Calculated properties

r²SCAN-D4//ωB97X-D3(BJ) gives the gas-phase dissociative ionization e⁻ + GeMeBr3 → GeBr3 + CH3⁺ + 2 e⁻ (remark: not checked against measurements) a thermochemical threshold at 0 K of 13.03 eV.